Simulation summary

Within r²SCAN with core polarisation, NV⁻ in diamond with cap Ge+Ge at (+1, +1, 0)% strain, 0.57% ¹³C is found to have a C-13 Fermi contact constant A_FC at C1 of 150 MHz.